{"compound": "Li3Co3TeO8", "space_group": "C2/m", "method": "PBE+U", "volume [Å³ per atom]": 10.5}
{"compound": "PbSiAs2", "space_group": "R3m", "method": "PBEsol+D3(BJ)", "density of states at the Fermi level [states/eV per atom]": 0.192}
{"compound": "TaRhTe4", "system": "sheet", "method": "PBE", "mean distance to the nearest neighbour [Å]": 2.704, "height between the outermost atoms [Å]": 4.011, "lattice constant a [Å]": 3.778, "lattice constant b [Å]": 12.65, "mean distance from the Rh site to its 8 nearest neighbours [Å]": 2.802}
{"compound": "HfZrC2", "space_group": "P4/mmm", "system": "-3.6% uniaxial strain along [001], other dimensions held", "method": "PET-MAD-S 1.6 (machine-learned potential)", "energy relative to the unstrained cell [meV/atom]": 27.10, "uniaxial stress, positive in tension [GPa]": -19.99}
{"compound": "Ag2ClBr", "space_group": "R-3m", "system": "-1.5% biaxial strain in the (0001) plane", "method": "GLLB-SC", "computed smallest direct gap [eV]": 2.031}
{"compound": "SnSi2GeO8", "space_group": "C2", "method": "PBEsol", "volume [Å³ per atom]": 15.2}
{"compound": "yttrium monoaluminate (YAlO3)", "space_group": "Imma", "method": "r2SCAN", "remark": "without LO-TO splitting", "highest zone-center phonon frequency [cm⁻¹]": 777}
{"compound": "TaSiC2", "space_group": "P3m1", "method": "PBE", "density of states within about 0.4 eV of the Fermi level [states/eV per atom]": 0.218, "shear modulus (Hill average) [GPa]": 100.5, "Young's modulus (Hill average) [GPa]": 259.3, "elastic constant C11 [GPa]": 372.4, "elastic constant C12 [GPa]": 104.0, "elastic constant C13 [GPa]": 121.4}
{"compound": "Cs3TaO8", "space_group": "I-42m", "method": "LDA", "mean electron effective mass [electron masses]": 1.15}
{"compound": "Ni2AlSb", "space_group": "P4mm", "method": "LDA", "density of states within about 0.2 eV of the Fermi level [states/eV per atom]": 0.422, "mean Fermi velocity [10⁵ m/s]": 4.991}
{"compound": "hafnium(IV) sulfide (HfS2)", "space_group": "P-3m1", "system": "cell parameters taken from HfSe2", "method": "PBE+D3(BJ)", "bulk modulus [GPa]": 18, "measured": "unstrained HfS2 (P-3m1): bulk modulus = 31.9 GPa"}
{"compound": "Hg3SSeTe", "space_group": "P3m1", "method": "PBE", "lattice constant a [Å]": 4.464, "lattice constant c [Å]": 10.95, "density [g/cm³]": 7.383, "mean distance to the nearest neighbour [Å]": 2.677}